Within r2SCAN+D3(BJ), Bi₆Se₄S₂Te₃ in Cm is found to have a volume of 30 Å^3/atom.